Simulation summary

yttrium orthoborate [Pnma], (001) surface plane by DFT-r2SCAN -> surface energy 0.9 J/m²